First-principles data

crystal & method & remark & result \\
\hline
CHCHC(CC)CHCHCC* dissociation to CCHC(CC)CHCHCC* + H* at the (0001) surface of ruthenium & harmonic transition-state theory on optB88-vdW//rev-vdW-DF2 & the same calculation in rev-vdW-DF2 missed its lab check on barriers & 200 °C forward rate constant, log10(k/s⁻¹) 9.6; 300 °C forward rate constant, log10(k/s⁻¹) 10.3; 400 °C forward rate constant, log10(k/s⁻¹) 10.8; log10(k_rev/s⁻¹) at 300 °C, per site at unit coverages 7.2 \\
the reaction N2H4* + Cl* → NH2NH* + HCl* on Mo(110) & harmonic transition-state theory on RPBE//rev-vdW-DF2 & only an estimate, as no saddle converged & log10 of the forward rate constant in s⁻¹ at 200 °C, per site at unit coverages -5.3; log10 of the forward rate constant in s⁻¹ at 300 °C, per site at unit coverages -1.9; log10 of the forward rate constant in s⁻¹ at 400 °C, per site at unit coverages 0.6; log10(k_rev/s⁻¹) at 300 °C, per site at unit coverages 5.8 \\